| Compound | Symmetry | System | Functional | Result |
|---|---|---|---|---|
| CoAl | Pm-3m | isolated 0.8 nm thick (110) slab, 4 atomic layers, with 8.9 H atoms/nm² adsorbed in an ordered layer on the top face | DFT-PBEsol | z(H) − z(highest film atom) 0.88 Å; shortest H(ads)–Co interatomic distance 1.71 Å |
| IrAl | Pm-3m | free-standing 0.64 nm thick (110) film, 3 atomic layers, with 7.9 H atoms/nm² adsorbed in an ordered layer on the top face | DFT (r2SCAN) | z(H) − z(highest film atom) 1.36 Å; shortest H(ads)–Ir interatomic distance 1.62 Å |
| RuAl | Pm-3m | isolated 2.95 nm thick (110) slab, 14 atomic layers, with 7.9 H atoms/nm² adsorbed in an ordered layer on the top face | DFT (r2SCAN) | z(H) − z(highest film atom) 0.97 Å; shortest H(ads)–Ru interatomic distance 1.82 Å; shortest H(ads)–Al interatomic distance 2.04 Å |
| NbAs | I41md | isolated 0.69 nm thick (100) slab, 4 atomic layers, with 2.4 H atoms/nm² adsorbed in an ordered layer on the top face | DFT (r2SCAN) | z(H) − z(highest film atom) 0.61 Å; shortest H(ads)–Nb interatomic distance 2.01 Å |
| Al3Sc | Pm-3m | free-standing 1.18 nm thick (111) film, 5 atomic layers, with 3.5 H atoms/nm² adsorbed in an ordered layer on the top face | DFT (r2SCAN) | z(H) − z(highest film atom) 0.89 Å; shortest H(ads)–Al interatomic distance 1.88 Å; shortest H(ads)–Sc interatomic distance 2.03 Å |
| CuAl2 | I4/mcm | isolated 0.99 nm thick (110) slab, 9 atomic layers, both faces Al-terminated and cut 1.35 Å above the next Al layer, with 4.9 H atoms/nm² adsorbed in an ordered layer on the top face | DFT (r2SCAN) | z(H) − z(highest film atom) 1.02 Å; shortest H(ads)–Al interatomic distance 1.77 Å |